First-principles data

Mg4In3Ga2, (110) film, about 8 Å thick (on the ordered crystal's own axes), with Cd for the outermost In by HSE06 => theoretical band-gap energy 0.00 eV
Y₃Rh₂Sn in P4/mmm, (101) slab, 9.7 Å thick by r2SCAN => theoretical band-gap energy 0.00 eV
MnFe₃Co, slab cut parallel to the (010) plane, thickness ≈ 8 Å, indices referred to the ordered cell, Pt substituted for the outermost Mn by HISS => theoretical band-gap energy 0.00 eV
ScIr₂Ga₄ in R-3m, (0001) slab, 13.8 Å thick by HSE06 => theoretical band-gap energy 0.00 eV
YCuOSe in P4/nmm, (100) slab, 3.8 Å thick by HISS => theoretical band-gap energy 2.34 eV [experiment: bulk YCuOSe (tetragonal, P4/nmm): optical gap = 2.58 eV (powder, direct, diffuse reflection)]
Y2ZnIn, (110) film, about 10 Å thick, with Sn for the outermost In by HSE06 => theoretical band-gap energy 0.00 eV
BaGeAs₂ in I-42d by HSE06 => theoretical band-gap energy 0.55 eV
ZnTiO₃ in Cmc2₁, (010) slab, 20.5 Å thick by r2SCAN => theoretical band-gap energy 2.73 eV [experiment: bulk ZnTiO3 (R-3): band gap = 3.06 eV]
TiRuRhIn in F-43m, (110) slab, 6.6 Å thick by N12 => theoretical band-gap energy 0.00 eV
Nb₂CuC MAX phase, (11-20) slab, 4.7 Å thick by HSE06 => theoretical band-gap energy 0.00 eV
V₂WSi₃Ge₃ in C2 by vdW-DF3-opt1 => theoretical band-gap energy 0.00 eV
HgGeSe in Pmn2₁, (110) slab, 16.6 Å thick by HSE12 => theoretical band-gap energy 0.30 eV